Calculated properties

hybrid DFT (HSE06) predicts that the Cd₃Mg₂S₄Se(11-20) surface (#160) (4.1 Å film) has a specific surface energy of 0.37 J/m2.